Cu2HgSiTe3S (space group Cm) / AM05 (remark: doubtful: it includes the strain energy of another functional's geometry) / formation energy from the elements: -0.12 eV per atom
ScZr2Fe (space group Pnma) / r2SCAN-L (remark: doubtful: it includes the strain energy of another functional's geometry) / formation energy from the elements: -0.05 eV per atom
ordered Cd0.8Zn0.2Se (space group R3m) / hybrid DFT (HSE06) / formation energy from the elements: -0.77 eV per atom
V11Mo (space group Immm) / hybrid DFT (HSE06) (remark: doubtful: it includes the strain energy of another functional's geometry) / formation energy from the elements: -0.03 eV per atom
BiTe2 (space group C2/m) / optB86b-vdW (remark: doubtful: it includes the strain energy of another functional's geometry) / formation energy from the elements: -0.13 eV per atom
Bi3Sb3Se4S2Te3 (space group P1) / rev-vdW-DF2 / formation energy from the elements: -0.26 eV per atom
Ba3Sb2P (space group P-62m) / DFT-PBEsol / formation energy from the elements: -1.01 eV per atom
SnSi4C2Ge3 (space group Imm2) / DFT (LDA) (remark: doubtful: it includes the strain energy of another functional's geometry) / formation energy from the elements: 0.29 eV per atom
LaPdZnGe2 (space group I-4m2) / r2SCAN+SOC / formation energy from the elements: -0.77 eV per atom
Na2PdH4 (space group I4/mmm) / MACE-MPA-0 (machine-learned potential) / formation energy from the elements: -0.32 eV per atom
LaBi2Sc3O9 (space group Cm) / SevenNet-0+D3(BJ) (machine-learned potential) / formation energy from the elements: -2.76 eV per atom
La2Sc2N2O3 (space group Cm) / MACE-MPA-0+D3(BJ) (machine-learned potential) / formation energy from the elements: -2.63 eV per atom